Calculated properties

Task: estimate the DFT-PBEsol result for tetragonal Mn2Al in I4/mcm (remark: not the ground state; doubtful).
Answer: density of states within about 0.2 eV of the Fermi level 1.129 states/eV per atom, elastic constant C11 224.7 GPa, elastic constant C12 213.3 GPa, elastic constant C13 84.37 GPa, elastic constant C33 271.7 GPa and elastic constant C44 119.1 GPa

Q: What does WC give for Ba2AuN in R3m (remark: doubtful: it includes the strain energy of another functional's geometry)?
A: The formation energy is -0.66 eV/atom.

Q: What does DFT-r2SCAN give for La2HfZrN2O4 in C2?
A: The volume is 14.0 Å³/atom.

Q: What does BLYP give for orthorhombic CaMgO2 in Pmmn (+1.6% equibiaxial strain in (001))?
A: The theoretical smallest direct gap is 4.010 eV.

Task: estimate the DFT-HSE06 result for Ba2TiSnO6 in C2/m (on the lattice of Ba2PbSnO6).
Answer: theoretical smallest direct gap 3.483 eV

Q: What does PET-OMAD-S (machine-learned potential) give for monoclinic Mg3Sn2Te5 in C2/m?
A: The formation energy is -0.60 eV/atom.

Q: What does r2SCAN+D3(BJ)-ATM give for tetragonal AgCuMgSnTe4 in I-4 (+1% uniaxial strain parallel to [001])?
A: The energy relative to the unstrained cell is 0.277 meV/atom and the uniaxial stress, positive in tension is 0.288 GPa.

Q: What does DFT-HSE06 give for BaSrSn2N4 in I-4 (-1% uniaxial strain along [110])?
A: The theoretical smallest direct gap is 2.291 eV.

Task: estimate the SCAN+rVV10 result for orthorhombic SnTe2 in Fdd2.
Answer: theoretical band gap 1.09 eV

Q: What does DFT-r2SCAN give for monoclinic Sr2TlInCl2Br4 in Pm?
A: The mean distance from In to its 4 nearest neighbours is 3.142 Å and the mean distance from Tl to its 4 nearest neighbours is 3.252 Å.

Q: What does DFT-PBEsol give for monoclinic Y2CoAl3 in Cm (remark: without LO-TO splitting)?
A: The highest zone-center phonon is 355 cm-1.

Q: What does r2SCAN50 give for tetragonal InAl2BN4 in P-42m (external pressure of 5 GPa)?
A: The theoretical band gap is 6.40 eV.

Task: estimate the DFT-r2SCAN result for trigonal Nb3Co2Cu in P-3m1.
Answer: lowest optical phonon at the zone centre (negative if imaginary) 114.3 cm⁻¹

Task: estimate the PET-MAD-S 1.6 (machine-learned potential) result for rhombohedral NaBrCl2 in R-3m (remark: doubtful: it relaxed to a cell whose proportions differ from the given one's by over 8%).
Answer: formation energy -0.98 eV/atom

Q: What does BEEF-vdW give for Tl2O6BrCl in R3m?
A: The energy of mixing from TlO3Cl and TlO3Br in the R3m structure is 2.563 meV/atom.

Task: estimate the evGW0@r2SCAN result for tetragonal PbTiO3 in P4mm (+2% uniaxial strain along [100], other dimensions held).
Answer: theoretical band gap 4.07 eV